Computed values

Crystal; Space group; Theory; Volume [Å^3/atom]
Na2Ni2Rh2AlSi3; P4mm; r²SCAN+rVV10; 15.6
Rb2NaLiSr4I12; C2/m; r²SCAN+rVV10; 46.0